Calculated properties

| Compound | Space group | System | Functional | Remark | Result |
|---|---|---|---|---|---|
| SiSn | P63mc | - | DFT-PBEsol | - | unit-cell edge length a 4.225 Å; lattice constant c 6.962 Å; theoretical density 4.530 g/cc; mean nearest-neighbour (NN) spacing 2.592 Å; shortest bond length from Si to its first coordination sphere 2.592 Å; longest Si bond length in the first coordination shell 2.605 Å |
| WTi₄C₅ | P6̄m2 | - | MACE-MPA-0 (machine-learned potential) | - | bulk modulus 274 GPa |
| WTaNb₂C₂ | P3m1 | - | mBEEF | doubtful: it includes the strain energy of another functional's geometry | E_form -0.42 eV/atom |
| Y2CrN | R-3m | +3% biaxial strain in the (0001) plane | hybrid DFT (HSE06) | - | volume per atom 21.8 Å³ per atom |